First-principles data

Yb5Fe4Al17Si6 (P4/mmm) / r2SCAN / states at Fermi level with spin-orbit coupling 0.53 per eV per atom
tetragonal Sr2Au4GeSi3 (P-4m2) / r2SCAN / states at Fermi level with spin-orbit coupling 0.36 per eV per atom
tetragonal Pd12PtIn3 (P4/mmm) / r2SCAN / states at Fermi level with spin-orbit coupling 0.90 per eV per atom
triclinic Y4Pt9Al24 (P-1) / r2SCAN / states at Fermi level with spin-orbit coupling 0.19 per eV per atom / cohesive energy with spin-orbit coupling 5.01 eV/atom
monoclinic Cs2Ni2US4 (C2/m) / r2SCAN / states at Fermi level with spin-orbit coupling 0.50 per eV per atom
hexagonal Zr3RhIrAuZn3 (P-6) / r2SCAN / states at Fermi level with spin-orbit coupling 0.57 per eV per atom
HfZrO (P21/c) / r2SCAN / states at Fermi level with spin-orbit coupling 0.30 per eV per atom / cohesive energy with spin-orbit coupling 6.74 eV/atom
monoclinic Ba2Pd6Sb (C2/m) / r2SCAN / states at Fermi level with spin-orbit coupling 0.59 per eV per atom
orthorhombic HfNb8B12 (Immm) / r2SCAN / states at Fermi level with spin-orbit coupling 0.24 per eV per atom / cohesive energy with spin-orbit coupling 7.11 eV/atom
rhombohedral Y4Ag2AuGa (R-3m) / r2SCAN / states at Fermi level with spin-orbit coupling 0.61 per eV per atom
hexagonal CaMo6Te6 (P-6) / r²SCAN+rVV10 / states at Fermi level with spin-orbit coupling 0.15 per eV per atom
Fe6RhPt (P4/mmm) / r2SCAN / states at Fermi level with spin-orbit coupling 0.48 per eV per atom / cohesive energy with spin-orbit coupling 4.92 eV/atom
orthorhombic AuAsTe (Ima2) / r²SCAN+rVV10 / states at Fermi level with spin-orbit coupling 0.30 per eV per atom
tetragonal Ga3Sn5 (P4/mmm) / r2SCAN / states at Fermi level with spin-orbit coupling 0.52 per eV per atom
monoclinic La7Ir5 (C2/m) / r2SCAN / states at Fermi level with spin-orbit coupling 0.60 per eV per atom / cohesive energy with spin-orbit coupling 5.61 eV/atom
rhombohedral Ta4MoOSe9 (R3m) / r²SCAN+rVV10 / states at Fermi level with spin-orbit coupling 0.42 per eV per atom